Compound; Symmetry; Method; net magnetic moment μ [μB per atom]
CsNa2PuCl6 (cesium sodium plutonium chloride); R3, No. 146; r2SCAN+rVV10; 0.50